Computed values

We ran r2SCAN on Ag2MgGeS4 (space group No. 82) and found that its lattice thermal conductivity in its best direction at 300 K by the Boltzmann equation in r2SCAN is 0.71 W/(m K).
When Hg2Cd2ZnSe5 (space group No. 5) (temperature: 300) is calculated with r2SCAN+rVV10, the lattice thermal conductivity in its best direction at 300 K by the Boltzmann equation in r2SCAN is 0.73 W/(m K), the mean lattice thermal conductivity with one isotope of each element at 300 K by the Boltzmann equation in r2SCAN is 0.66 W/(m K), the share of the heat-carrying phonons' scattering that is by four-phonon collisions at 300 K by the Boltzmann equation in r2SCAN is 33.2 %, the free path beyond which half of the heat is carried at 300 K by the Boltzmann equation in r2SCAN is 18.0 nm, the lattice thermal conductivity along a at 300 K by the Boltzmann equation in r2SCAN is 0.64 W/(m K) and the lattice thermal conductivity along b at 300 K by the Boltzmann equation in r2SCAN is 0.66 W/(m K).
We ran r2SCAN on chalcopyrite copper aluminum disulfide and found that its lattice thermal conductivity in its best direction at 300 K by the Boltzmann equation in r2SCAN is 7.13 W/(m K), its mean lattice thermal conductivity with one isotope of each element at 300 K by the Boltzmann equation in r2SCAN is 7.08 W/(m K), its share of the heat-carrying phonons' scattering that is by four-phonon collisions at 300 K by the Boltzmann equation in r2SCAN is 14.2 %, its free path beyond which half of the heat is carried at 300 K by the Boltzmann equation in r2SCAN is 318.9 nm, its lattice thermal conductivity along a at 300 K by the Boltzmann equation in r2SCAN is 7.13 W/(m K) and its lattice thermal conductivity along b at 300 K by the Boltzmann equation in r2SCAN is 7.13 W/(m K).
When Ga11O15N (space group No. 1) is calculated with r2SCAN, the lattice thermal conductivity in its best direction at 300 K by the Boltzmann equation in r2SCAN is 14.33 W/(m K).
When InGa7N8 (space group No. 8) is calculated with r2SCAN, the lattice thermal conductivity in its best direction at 300 K by the Boltzmann equation in r2SCAN is 98.24 W/(m K).
When BaMg5Sb4 (space group P-3m1) is calculated with r2SCAN+rVV10, the lattice thermal conductivity in its best direction at 300 K by the Boltzmann equation in r2SCAN is 1.38 W/(m K).
We ran r2SCAN on spinel cadmium thioaluminate and found that its lattice thermal conductivity in its best direction at 300 K by the Boltzmann equation in r2SCAN is 7.33 W/(m K).
When SrGa4Se7 (space group No. 31) is calculated with r2SCAN+rVV10, the lattice thermal conductivity in its best direction at 300 K by the Boltzmann equation in r2SCAN is 1.22 W/(m K).